formula & system & method & remark & result \\
\hline
aqueous cleavage of the Si-O bond of SiF3-OSi(CH3)3 (a cluster model of a silylated oxide or low-k film) by water (helped by H3PO4) & 3 further explicit waters, etchant at 1 mol/L, associative path & PBE0-D3(BJ)/SMD//B3LYP-D4 & this method missed its lab check; the change with temperature is unreliable & log10 of the reaction rate per bond in 1/s from the Eyring equation at 80 °C with 1 M etchant 2.3; log10 of the reaction rate per bond in 1/s from the Eyring equation at 160 °C with 1 M etchant 2.2 \\
aqueous-phase acidic Si–Br hydrolysis with H₃O⁺ in a Si(SiH₃)₃–Br cluster representing silicon after halogen etching & 3 further explicit waters, etchant at 1 mol/L, associative path & LC-ωPBE-D3(BJ)/SMD//B3LYP-D4 & this method missed its lab check; the change with temperature is unreliable; rough, as its top isn't a saddle; probably too high, as the hydronium must stay beside the bond & log10 of the reaction rate per bond in 1/s from the Eyring equation at 80 °C with 1 M etchant -2.5; log10 of the reaction rate per bond in 1/s from the Eyring equation at 160 °C with 1 M etchant -1.5 \\
aqueous cleavage of the In-O bond of In(OH)2(H2O)-OZn(OH)(H2O)2 (a cluster model of an oxide of In, Ga, Zn or Sn, such as IGZO or ITO) by water & 3 further explicit waters, in pure water, hydrolysis & LC-ωPBE-D3(BJ)/SMD//B3LYP-D4 & this method missed its lab check; the change with temperature is unreliable; the metal has fewer neighbors than in many solids, so may react far more easily than its film; the metal may hold too few waters; ωB97M-V's barriers on metals are below measured ones; forms with a further bridge, which can be much lower, were left out & log10(k_Eyring/s⁻¹) per bond at 80 °C in pure water 6.8; log10(k_Eyring/s⁻¹) per bond at 160 °C in pure water 6.2 \\
HF attack in aqueous solution that breaks the Si–Si bond of Si(OH)₂-Si on a (100)-type edge of a ten-atom silicon cage passivated with hydrogen & 3 further explicit waters, etchant at 1 mol/L, associative path & r2SCAN-D4/SMD//B3LYP-D4 & this method missed its lab check; the change with temperature is unreliable; the vibrations don't confirm a saddle & log10 of the reaction rate per bond in 1/s from the Eyring equation at 80 °C with 1 M etchant 3.2 \\
reaction Si(SiH₃)₂(OH)-SiH₃ + F⁻ (Si-Si cleavage, aqueous, Si cluster model) & 2 further explicit waters, etchant at 1 mol/L, associative path & PBE0-D3(BJ)/SMD//B3LYP-D4 & this method missed its lab check; the change with temperature is unreliable & log10 of the reaction rate per bond in 1/s from the Eyring equation at 80 °C with 1 M etchant 3.7 \\
Ti–N bond breaking by HF(aq) aided by H₃O⁺(aq) at an oxidized titanium nitride surface (cluster model: Ti(OH)₃-NH₂) & 3 further explicit waters, etchant at 1 mol/L, its parts already together, a path on which the metal first binds the new group & LC-ωPBE-D3(BJ)/SMD//B3LYP-D4 & this method missed its lab check; the change with temperature is unreliable; the metal has fewer neighbors than in many solids, so may react far more easily than its film; the metal may hold too few waters; ωB97M-V's barriers on metals are below measured ones & log10 of the Eyring rate constant per bond (s⁻¹) at 80 °C and 1 M preassociated etchant 6.4 \\
aqueous cleavage of the B-N bond of B(OH)2-NHBH2 (a cluster model of boron nitride) by water (helped by H3PO4) & 3 further explicit waters, etchant at 1 mol/L, associative path & ωB97M-V/C-PCM//B3LYP-D4 & this method missed its lab check; the change with temperature is unreliable & log10 of the reaction rate per bond in 1/s from the Eyring equation at 80 °C with 1 M etchant -1.8; log10 of the reaction rate per bond in 1/s from the Eyring equation at 160 °C with 1 M etchant -0.8 \\
wet-etch step in which aqueous OH⁻ breaks the Ge-O bond of the SiGe oxide model Ge(OH)₃-OSiH₃ & 3 further explicit waters, etchant at 1 mol/L, associative path & ωB97M-V/C-PCM//B3LYP-D4 & this method missed its lab check; the change with temperature is unreliable & log10 of the reaction rate per bond in 1/s from the Eyring equation at 80 °C with 1 M etchant 8.2 \\